N occupying the oxygen site in amorphous 1:2:1 In-Ga-Zn oxide, at an O site originally bonded to Zn at 1.99 Å, In at 2.16 Å, Ga at 2.18 Å, In at 2.23 Å by DD-PBE0 (remark: a learned potential made the glass; not checked against measurements, and a related check on crystals missed; a single hole may be bound too weakly; one site in one model) -> charge-state transition level (0/+1) under the CBM 2.57 eV, charge-state transition level (-1/0) under the CBM 1.02 eV, charge-state transition level (0/+1) referenced to the VBM 1.23 eV, charge-state transition level (-1/0) referenced to the VBM 2.78 eV